1. NbS in P-6m2, (0001) surface, ending in half a plane of S over Nb: DFT (r2SCAN) surface energy 1.07 J m-2
2. InS (110) in #58, S-terminated, with S and In beneath: DFT (r2SCAN) surface energy 0.50 J m-2
3. epsilon-Au₃In (100), Au₃In-terminated, with Au₃In beneath: DFT (r2SCAN) surface energy 0.80 J m-2
4. NbFeP in Pnma, (210) surface, ending in P over Nb: DFT (r2SCAN) surface energy 2.38 J m-2
5. MnCrGeO6 in P42nm, (110) surface, ending in 3 O over Mn2Cr2Ge2O6: r2SCAN+U surface energy 1.01 J m-2
6. Pb₂Ti₄O₉F₂ (010) in #12, Pb₂Ti₄O₉F₂-terminated, with Pb₂Ti₄O₉F₂ beneath: DFT (r2SCAN) surface energy 0.80 J m-2
7. Cs5Cd2Tl11 in Amm2, (010) surface, ending in half a plane of Cs over half a plane of Cs and 2 Tl: DFT (r2SCAN) surface energy 0.26 J m-2
8. Y2AuIn in P4/mmm, (102) surface, ending in Y over AuIn: DFT (r2SCAN) surface energy 0.98 J m-2
9. Zr₂Cr₃Mn (110) in #12, terminated by half a layer of Cr, with Zr beneath: DFT (r2SCAN) surface energy 2.27 J m-2
10. YPd₅As (101) in #123, terminated by half a layer of Pd, with Pd and Pd beneath: DFT (r2SCAN) surface energy 1.43 J m-2
11. Ru₂Si (001) in #62, Ru-terminated, with Si beneath: DFT (r2SCAN) surface energy 2.47 J m-2
12. xifengite (Fe₅Si₃), (101̄0) face, Si-terminated, with Fe beneath: DFT (r2SCAN) surface energy 2.21 J m-2
13. Ta₂Au (001) in #136, terminated by half a layer of Ta, with Ta₆Au₅ beneath: DFT (r2SCAN) surface energy 2.44 J m-2
14. HoTl₃ (110) in #221, terminated by half a layer of Tl, with HoTl beneath: DFT (r2SCAN) surface energy 0.67 J m-2
15. Ru₂Zn₃Sn₂ (100) in #62, RuZn-terminated, with Zn beneath: DFT (r2SCAN) surface energy 1.55 J m-2
16. BaSn2Sb2 in R-3m, (10-11) surface, ending in half a plane of Ba over Sn: r2SCAN+rVV10 surface energy 0.61 J m-2
17. hübnerite (MnWO₄), (010) face, terminated by 2 O, with Mn beneath: r2SCAN+U surface energy 0.53 J m-2
18. MnB₄ (100) in #58, terminated by half a layer of Mn, with B beneath: DFT (r2SCAN) surface energy 3.13 J m-2
19. CrF5 in Pbcm, (110) surface, ending in F over 2 F: r2SCAN+U+rVV10 surface energy 0.10 J m-2
20. SrSnO₂ (001) in #59, Sn-terminated, with 2 O beneath: r2SCAN+rVV10 surface energy 0.22 J m-2
21. ScMgAu2Zn2 in P-3m1, (10-10) surface, ending in AuZn over ScMg: DFT (r2SCAN) surface energy 1.50 J m-2
22. BaPdAs2 in Cmcm, (001) surface, ending in BaPdAs2 over BaPdAs2: DFT (r2SCAN) surface energy 0.63 J m-2
23. 6H-BaRuO₃ (101̄0), terminated by half a layer of Ba₂Ru₂, with O beneath: DFT (r2SCAN) surface energy 1.09 J m-2
24. MgTi2O2(PO4)2 in P21/c, (100) surface, ending in half a plane of Mg over O: DFT (r2SCAN) surface energy 1.09 J m-2